Computed values

formula  space group  method  result
SrLa2GaN  P4/mmm  r²SCAN+rVV10  absorptive part of the interband relative permittivity at 0.5 eV 23; absorptive part of the interband relative permittivity at 0.75 eV 17; absorptive part of the interband relative permittivity at 1 eV 20; absorptive part of the interband relative permittivity at 1.25 eV 19; absorptive part of the interband relative permittivity at 1.5 eV 16; absorptive part of the interband relative permittivity at 2 eV 18
Sc3TiNi4  P4/mmm  r2SCAN  elastic modulus c11 193 GPa; elastic modulus c12 100 GPa; elastic modulus c13 88.0 GPa; elastic modulus c33 205 GPa; elastic modulus c44 49.1 GPa; elastic modulus c66 53.1 GPa
PbO2  P2_1/m  r²SCAN+rVV10  elastic modulus c11 59.9 GPa; elastic modulus c12 17.8 GPa; elastic modulus c13 12.7 GPa; elastic modulus c22 158 GPa; elastic modulus c23 10.4 GPa; elastic modulus c33 20.5 GPa
Ca3AuAl3Si2  P-62m  r2SCAN  elastic modulus c11 140 GPa; elastic modulus c12 33.7 GPa; elastic modulus c13 39.3 GPa; elastic modulus c33 159 GPa; elastic modulus c44 71.8 GPa
LaYZn2Ge2  P6_3/mmc  r2SCAN  volume per atom 21.7 Å³/atom
Na2MnNpS4  P2/m  r2SCAN  n-type DOS effective mass 5.5 m_0; effective density of states at the conduction band edge at 300 K 3.2e+20 per cm³; E(next same-spin CB) − E(lowest CB) 0.02 eV; hole effective mass mh* 1.6 m_0; hole density-of-states effective mass 3.5 m_0; effective DOS Nv (T = 300 K) 1.6e+20 per cm³
CaLaRh4  F-43m  r2SCAN  free-carrier plasma frequency 4.32 eV; root-mean-square Fermi velocity 4.38 ×10⁵ m/s; ρλ 12.4 ×10⁻¹⁶ Ω m²
Ti3NiN  Cmcm  r2SCAN  elastic modulus c44 91.7 GPa; elastic modulus c55 116 GPa; elastic modulus c66 93.9 GPa
Zr5Ti7O24  Pc  r²SCAN shifted to the HSE06 gap  index of refraction along a at a wavelength of 589 nm 2.25; RI (λ = 589 nm, ⊥ ab plane) 2.34; index of refraction for b-polarized light (589 nm) 2.41
ordered Ba0.5Sr0.5In  P4/mmm  r2SCAN  CIELAB lightness L* 81; a* coordinate in CIELAB color space -3; CIE 1976 b* coordinate 0.00; CIE 1976 a,b chroma 3
LiTl2MnF6  I4/mmm  r²SCAN+U  heat of formation -2.55 eV per atom
CsHIBr  Pm  r²SCAN+rVV10  me* 0.50 m_0